DFT results

compound	space group	method	cell volume per atom [Å^3/atom]
Mg6RuGa2	P-62m	DFT-r2SCAN	18.6
orthorhombic Ir1 Nb6 Ta1	Cmmm	DFT-r2SCAN	17.3
Zn2CoPoO6	C2/c	r²SCAN+U	12.1
tetragonal Ag1 Bi1 Ca1 F6	P42nm	DFT-r2SCAN	17.3
hexagonal Al1 C2 Nb4 Sb1	P-6m2	DFT-r2SCAN	15.3
orthorhombic Ca2 Cu5 Ni5	Pmmm	DFT-r2SCAN	13.9
triclinic Ag2 Au1 Cl6 Pd1	P1	r²SCAN+rVV10	23.5
monoclinic Br4 Li1 Y1	P2/m	r²SCAN+rVV10	29.1
K3PrHo2Te6	C2/m	r²SCAN+rVV10	35.5
rhombohedral Ge1 O8 Rb3 Tl3	R-3m	DFT-r2SCAN	16.7
tetragonal Ge1 Rh4 Ti1 Zn2	P4/mmm	DFT-r2SCAN	13.6
orthorhombic Ca3 Pd3 Pt1	Cmcm	DFT-r2SCAN	21.8